Computed values

* Si: the Si(001) surface with 1 Ge and 2 Si added, structure 079a50: PBEsol energy from the start -0.92 eV